Computed values

With BEEF-vdW, we obtain for Zr2VC (space group P-6m2) a density of states within about 0.2 eV of the Fermi energy of 1.160 states/eV per atom.

Calculations on Cu2GeS4 (space group I-42m) with r²SCAN yield a density of states within about 0.2 eV of the Fermi energy of 0.839 states/eV per atom.

With HSE06, we obtain for YZrCu2Sn2 (space group P-6m2) a density of states within about 0.2 eV of the Fermi energy of 0.308 states/eV per atom, a G<sub>H</sub> of 57.51 GPa, a Hill-averaged Young's modulus of 142.9 GPa, a C<sub>11</sub> of 187.6 GPa, a C<sub>12</sub> of 66.36 GPa and a C<sub>13</sub> of 59.52 GPa.

Calculations on Ni1 Pd2 Ta1 (space group P4/mmm, no. 123) ((001) in-plane biaxial strain of -3.6%, no out-of-plane cell relaxation) with LDA yield a density of states within about 0.2 eV of the Fermi energy of 1.551 states/eV per atom, an avg. Fermi velocity v<sub>F</sub> of 2.037 10⁵ m/s, a max. atomic spin moment m<sub>s</sub> of 0.000 μ_B, an E<sub>strain</sub> of 70.11 meV atom⁻¹ and a mean in-plane stress σ<sub>∥</sub> (positive = tensile) of -24.80 GPa.

With HSE06, we obtain for C2 N2 Nb1 W3 (space group Pmm2, no. 25) (at the lattice parameters of Ta<sub>3</sub>NbC<sub>2</sub>N<sub>2</sub>) a density of states within about 0.2 eV of the Fermi energy of 0.250 states/eV per atom.

With LDA, we obtain for Ag2 Sr1 Y1 (space group Fm-3m, no. 225) a density of states within about 0.2 eV of the Fermi energy of 0.735 states/eV per atom, an avg. Fermi velocity v<sub>F</sub> of 5.251 10⁵ m/s, a G<sub>H</sub> of 23.09 GPa, a Hill-averaged Young's modulus of 61.36 GPa, a C<sub>11</sub> of 85.05 GPa and a C<sub>12</sub> of 47.05 GPa.

With HISS, we obtain for Cu1 Rh5 (space group P4/mmm, no. 123) (at 16 GPa) a density of states within about 0.2 eV of the Fermi energy of 0.671 states/eV per atom.

Calculations on Hf2Ge (space group I4/mcm) (+1.5% shear strain between [001] and [110]) with r²SCAN yield a density of states within about 0.2 eV of the Fermi energy of 0.326 states/eV per atom, an E<sub>strain</sub> of 1.602 meV atom⁻¹ and a shear stress τ of 1.790 GPa.

Calculations on Cu3Au-type HfIr<sub>3</sub> with HSEsol yield a density of states within about 0.2 eV of the Fermi energy of 0.471 states/eV per atom and an avg. Fermi velocity v<sub>F</sub> of 6.309 10⁵ m/s.

With GGA-PBEsol, we obtain for CsCl-type CoSi (space group Pm-3m) (+2.25% shear strain between [001] and [110]) a density of states within about 0.2 eV of the Fermi energy of 0.895 states/eV per atom, an avg. Fermi velocity v<sub>F</sub> of 2.557 10⁵ m/s, a spin polarization near E<sub>F</sub> of -54.64 %, a max. atomic spin moment m<sub>s</sub> of 0.498 μ_B, an E<sub>strain</sub> of 1.356 meV atom⁻¹ and a shear stress τ of 1.764 GPa.

Calculations on La1 Pd2 Y1 (space group P4/mmm, no. 123) with r²SCAN yield a density of states within about 0.2 eV of the Fermi energy of 0.740 states/eV per atom, an avg. Fermi velocity v<sub>F</sub> of 5.044 10⁵ m/s, a ħω_p (directional average) of 5.504 eV, a basal-plane Drude plasma energy ħω_p of 5.649 eV, a Drude ħω_p (c-axis component) of 5.203 eV and a direction-averaged ρλ of 10.16 10⁻¹⁶ Ω m².

With rev-vdW-DF2, we obtain for Au1 Cu5 (space group C2/m, no. 12) a density of states within about 0.2 eV of the Fermi energy of 0.295 states/eV per atom.

Calculations on Nb2AuC (space group R-3m) with GGA-PBEsol yield a density of states within about 0.2 eV of the Fermi energy of 0.491 states/eV per atom, an avg. Fermi velocity v<sub>F</sub> of 4.860 10⁵ m/s, a G<sub>H</sub> of 91.56 GPa, a Hill-averaged Young's modulus of 239.9 GPa, a C<sub>11</sub> of 352.4 GPa and a C<sub>12</sub> of 117.3 GPa.

With optB88-vdW, we obtain for Al1 P1 Pb1 (space group R3m, no. 160) a density of states within about 0.2 eV of the Fermi energy of 0.436 states/eV per atom.

Calculations on Ca3 La2 (space group R-3m, no. 166) (at 2 GPa) with r²SCAN yield a density of states within about 0.2 eV of the Fermi energy of 1.207 states/eV per atom.

Calculations on As2 Bi1 Sb1 (space group R3m, no. 160) with rVV10 yield a density of states within about 0.2 eV of the Fermi energy of 0.176 states/eV per atom, a G<sub>H</sub> of 10.98 GPa, a Hill-averaged Young's modulus of 29.58 GPa, a C<sub>11</sub> of 75.58 GPa, a C<sub>12</sub> of 29.46 GPa and a C<sub>13</sub> of 18.25 GPa.

Calculations on N4 Ta1 W3 (space group Pm, no. 6) with HISS+SOC yield a density of states within about 0.2 eV of the Fermi energy of 0.356 states/eV per atom.

Calculations on Al1 Ge1 Mn1 (space group P4/nmm, no. 129) (at the lattice parameters of MnCoAl) with GGA-PBEsol yield a density of states within about 0.2 eV of the Fermi energy of 0.515 states/eV per atom.

Calculations on NiCu4 (space group I4/m) (-2.4% biaxial strain in the (001) plane) with HSE03 yield a density of states within about 0.2 eV of the Fermi energy of 0.308 states/eV per atom, an E<sub>strain</sub> of 7.630 meV atom⁻¹ and a mean in-plane stress σ<sub>∥</sub> (positive = tensile) of -4.635 GPa.

Calculations on ordered ZrZnGa<sub>0.5</sub>Al<sub>0.5</sub> (space group P-6m2, no. 187) with HSE06 yield a density of states within about 0.2 eV of the Fermi energy of 0.331 states/eV per atom, a G<sub>H</sub> of 84.18 GPa, a Hill-averaged Young's modulus of 202.9 GPa, a C<sub>11</sub> of 225.6 GPa, a C<sub>12</sub> of 46.35 GPa and a C<sub>13</sub> of 79.22 GPa.

Calculations on Ag1 Pt1 Y2 (space group Fm-3m, no. 225) with HSE06 yield a density of states within about 0.2 eV of the Fermi energy of 0.472 states/eV per atom and an avg. Fermi velocity v<sub>F</sub> of 7.699 10⁵ m/s.

With HISS, we obtain for HfPdGa2 (space group P4/mmm) a density of states within about 0.2 eV of the Fermi energy of 0.324 states/eV per atom and an avg. Fermi velocity v<sub>F</sub> of 8.394 10⁵ m/s.

With vdW-DF2, we obtain for Au1 Pd1 Si2 Sr1 (space group I-4m2, no. 119) (uniaxial ε_[110] = +2.4%, ε<sub>⊥</sub> = 0) a density of states within about 0.2 eV of the Fermi energy of 0.479 states/eV per atom, an E<sub>strain</sub> of 2.739 meV atom⁻¹ and a σ<sub>uniaxial</sub> (tensile > 0) of 1.744 GPa.

Calculations on Au4 Pd1 Y1 (space group R3m, no. 160) with optB86b-vdW (remark: doubtful: the average over energy may be far from the value at the Fermi level itself, and can even change the other way) yield a density of states within about 0.2 eV of the Fermi energy of 0.485 states/eV per atom.